[r2SCAN] In2AuMg6 (P-62m, no. 189): 5d-projected electron count per Au site in the occupied bands = 9.8, occupied Au 5d band centre relative to EF = -5.39 eV, 5s-projected electron count per In site in the occupied bands = 1.6, occupied In 5s band centre relative to EF = -5.62 eV, 5p-projected electron count per In site in the occupied bands = 3.4, occupied In 5p band centre relative to EF = -2.53 eV
[r²SCAN+U] UCuO4 (P2_1/c, no. 14): mean Cu Bader volume = 10.2 Å³, mean U Bader volume = 14.4 Å³, mean O Bader volume = 13.5 Å³
[r²SCAN+rVV10] C7H7CuNO6 (C2/c, no. 15): calculated direct band gap = 1.59 eV
[r²SCAN+rVV10 shifted to the HSE06 gap] Mg3Sb2 (Fdd2, no. 43): calculated E_onset − Eg = 0.64 eV, optical absorption edge at 10 μm⁻¹ (direct transitions only) = 2.07 eV, direct optical absorption coefficient α at λ = 589 nm = 11 per μm, ideal solar cell efficiency for a 0.5 μm thick absorber with direct absorption only = 13.5 %
[r2SCAN] Pd3SrSb (Imma, no. 74): mean Sr Bader volume = 20.0 Å³, mean Pd Bader volume = 22.8 Å³, mean Sb Bader volume = 25.0 Å³
[r2SCAN] Ga3TlK2F12 (R-3m, no. 166): valence-band hole effective mass within the ab plane = 5.3 m_0, hole eff. mass (c direction) = 19 m_0
[HSE06] CrTe2 (Cmce, no. 64): calculated band gap = 0.00 eV
[r2SCAN] TiCrN2 (R-3m, no. 166): bare intraband plasma frequency ħω_p = 4.52 eV, smallest eigenvalue of the unscreened plasma frequency tensor = 3.70 eV, lowest plasmon frequency = 12.15 eV, percentage of solar radiation absorbed by an opaque slab = 53 %, T_vis of a 10 nm film = 49 %, energy width ΔE of the hyperbolic window = 0.19 eV
[r2SCAN] Sr2Cu3Ga2 (C2/m): mean Sr Bader volume = 20.9 Å³, mean Cu Bader volume = 20.2 Å³, mean Ga Bader volume = 22.3 Å³
[r²SCAN+U] V5O12 (C2): mean atomic volume = 11.5 Å³ per atom
[r²SCAN+U] Cs2CuSe2O8 (P-1, no. 2): mean net atomic charge of Cs from Bader analysis = 0.92 e, mean net atomic charge of Cu from Bader analysis = 1.26 e, mean net atomic charge of Se from Bader analysis = 2.94 e, mean net atomic charge of O from Bader analysis = -1.12 e
[r²SCAN+U shifted to the HSE06 gap] triple perovskite Ta2CoBa3O9: optical absorption edge at 1 μm⁻¹ (direct transitions only) = 4.15 eV, calculated E_onset − Eg = 0.45 eV, optical absorption edge at 10 μm⁻¹ (direct transitions only) = 5.01 eV, direct optical absorption coefficient α at λ = 589 nm = 0.00 per μm, ideal solar cell efficiency for a 0.5 μm thick absorber with direct absorption only = 0.0 %
[r2SCAN] BaPd4BiAs2 (P4/mmm): elastic tensor component C11 = 93.1 GPa, elastic tensor component C12 = 67.4 GPa, elastic tensor component C13 = 62.0 GPa, elastic tensor component C33 = 86.8 GPa, elastic tensor component C44 = 21.1 GPa, elastic tensor component C66 = 11.0 GPa
[r2SCAN] SrAuScSe3 (C2/m): Fermi-level DOS including spin-orbit effects = 0.002 per eV per atom
[r2SCAN] BaZnCm2S5 (I4/mcm, no. 140): NN Zn–S separation = 2.29 Å, minimum Cm–S interatomic distance = 2.76 Å, NN Ba–S separation = 3.37 Å
[r2SCAN] Zn2Au5Pd5 (C2/m, no. 12): worst-axis resistivity scaling figure of merit ρ0 × λ = 13.4 ×10⁻¹⁶ Ω m²
[r2SCAN] AlIr5Sc2B2 (P4/mbm, no. 127): ε′(633 nm) = 13, ε″(633 nm) = 20
[r2SCAN] Hf4ZnN3 (P6_3/mmc, no. 194): reflection dip wavelength λ_dip = 510 nm, reflectance at the dip = 57 %
[r²SCAN+rVV10] C14H18Cl2N6O6 (P-1, no. 2): mean net atomic charge of C from Bader analysis = 0.82 e, mean net atomic charge of H from Bader analysis = 0.23 e, mean net atomic charge of O from Bader analysis = -1.22 e, mean net atomic charge of N from Bader analysis = -1.32 e, mean net atomic charge of Cl from Bader analysis = -0.23 e
[r2SCAN] Ga2Mg5As6 (Pbam, no. 55): DOS at the Fermi level = 0.018 per eV per atom
[r2SCAN] Pd2Fe (Immm, no. 71): elastic tensor component C11 = 223 GPa, elastic tensor component C12 = 177 GPa, elastic tensor component C13 = 120 GPa, elastic tensor component C22 = 213 GPa, elastic tensor component C23 = 184 GPa, elastic tensor component C33 = 224 GPa
[r²SCAN+rVV10] PbRb2O2 (P-1, no. 2): E_hull = 0.0 meV per atom, cohesive energy (E_coh) = 3.50 eV per atom, volumetric mass density = 5.59 g/cm3, formation energy with SOC = -1.379 eV per atom
[r2SCAN] Pd3Y2Si2 (C2/m, no. 12): ε2 at 3 eV excluding the intraband (Drude) term = 12, ε2 at 5 eV excluding the intraband (Drude) term = 6.8
[HSE06] Am7O12 (R-3): calculated band gap = 0.00 eV
[r2SCAN] BiZr5 (P-62m, no. 189): 4d-projected electron count per Zr site in the occupied bands = 3.1, occupied Zr 4d band centre relative to EF = -1.50 eV, 6s-projected electron count per Bi site in the occupied bands = 1.6, occupied Bi 6s band centre relative to EF = -11.89 eV, 6p-projected electron count per Bi site in the occupied bands = 3.5, occupied Bi 6p band centre relative to EF = -3.83 eV
[r2SCAN] SrRh2B2 (Fddd): mean net atomic charge of Sr from Bader analysis = 1.42 e, mean net atomic charge of Rh from Bader analysis = -0.58 e, mean net atomic charge of B from Bader analysis = -0.13 e
[r2SCAN] OsTlKF6 (C2, no. 5): effective density of states in the valence band at 300 K = 8e+20 per cm³, ΔE to next VB (same spin) = 2.95 eV, absolute VBM↑–VBM↓ separation = 0.61 eV
[r2SCAN] RuFe2Ge (F-43m, no. 216): DOS at the Fermi level = 0.57 per eV per atom
[r²SCAN+rVV10 shifted to the HSE06 gap] CsAg2I3 (Pnma): optical absorption edge at 1 μm⁻¹ (direct transitions only) = 3.39 eV, calculated E_onset − Eg = 0.04 eV, optical absorption edge at 10 μm⁻¹ (direct transitions only) = 4.07 eV, direct optical absorption coefficient α at λ = 589 nm = 0.00 per μm, ideal solar cell efficiency for a 0.5 μm thick absorber with direct absorption only = 1.7 %
[r2SCAN] orthorhombic TaLaO4: elastic tensor component C11 = 409 GPa, elastic tensor component C12 = 68.1 GPa, elastic tensor component C13 = 143 GPa, elastic tensor component C22 = 152 GPa, elastic tensor component C23 = 86.4 GPa, elastic tensor component C33 = 227 GPa
[r2SCAN] Hg3AgSbO6 (R-3c, no. 167): bulk modulus = 51 GPa
[r2SCAN] HfAg2CaF8 (Pmmm, no. 47): main component Vzz of the EFG tensor at Ag = -4.55 ×10²¹ V/m², electric field gradient asymmetry η at the silver nucleus = 0.86, main component Vzz of the EFG tensor at Ca = -3.50 ×10²¹ V/m², electric field gradient asymmetry η at the calcium nucleus = 0.80, magnitude of the Ca quadrupole coupling constant = 3.45 MHz, highest ν_NQR(Ca) = 0.689 MHz